With DFT-r2SCAN, we obtain for WCoRh (No. 44) a D(E) averaged from about 0.4 eV below to about 0.4 eV above E_F of 0.779 states/eV per atom, a spin polarisation near the Fermi level of -39.02 % and a largest atomic spin magnetic moment of 1.611 Bohr magnetons.
With DFT-PBEsol, we obtain for a neutral missing scandium atom (V_Sc) in Sc₂CoNiGa₁₀ (No. 123) (periodic cell with 28 atoms) a D(E) averaged from about 0.4 eV below to about 0.4 eV above E_F of 0.349 states/eV per atom.
With r²SCAN+SOC, we obtain for substitutional tin on the aluminum site (Sn_Al) in PtNi₃Al₄ (No. 139) (1/16 substitution) a D(E) averaged from about 0.4 eV below to about 0.4 eV above E_F of 0.414 states/eV per atom.
With DFT-PBEsol, we obtain for substitutional nitrogen on the oxygen site (N_O) (next to 1 Nb and 2 V) in VNbO₄ (No. 119) (1/20 substitution) (remark: doubtful: the average over energy may be far from the value at the Fermi level itself, and can even change the other way) a D(E) averaged from about 0.4 eV below to about 0.4 eV above E_F of 0.394 states/eV per atom.
With DFT-PBEsol, we obtain for TiPo (P63/mmc) a D(E) averaged from about 0.4 eV below to about 0.4 eV above E_F of 0.858 states/eV per atom.
With DFT (LDA), we obtain for substitutional magnesium on the indium site (Mg_In) in TiIrRhIn (No. 119) (1/8 substitution) a D(E) averaged from about 0.4 eV below to about 0.4 eV above E_F of 0.351 states/eV per atom.
Calculations on SrAuBi (No. 216) with r²SCAN+rVV10 yield a D(E) averaged from about 0.4 eV below to about 0.4 eV above E_F of 0.121 states/eV per atom.
Calculations on substitutional magnesium on the aluminum site (Mg_Al) (next to 5 As and 1 P) in GaAl₆P₃As₄ (No. 12) (1/18 substitution) with DFT-HSE06 yield a D(E) averaged from about 0.4 eV below to about 0.4 eV above E_F of 0.301 states/eV per atom.
With DFT-r2SCAN, we obtain for substitutional hafnium on the manganese site (Hf_Mn) in MnGaGe (No. 129) (1/8 substitution) a D(E) averaged from about 0.4 eV below to about 0.4 eV above E_F of 0.450 states/eV per atom, a spin polarisation near the Fermi level of -13.10 %, a net spin magnetic moment per cell of 20.71 Bohr magnetons and a largest atomic spin magnetic moment of 3.332 Bohr magnetons.
Calculations on Nb₃SeS (No. 63) with rev-vdW-DF2 yield a D(E) averaged from about 0.4 eV below to about 0.4 eV above E_F of 0.545 states/eV per atom.
Calculations on a neutral missing selenium atom (V_Se) in Pd₂AgSe₄ (No. 227) (periodic cell with 56 atoms) with optB88-vdW yield a D(E) averaged from about 0.4 eV below to about 0.4 eV above E_F of 0.478 states/eV per atom.
With MGGAC, we obtain for IrPd3As8 (R-3) a D(E) averaged from about 0.4 eV below to about 0.4 eV above E_F of 0.311 states/eV per atom.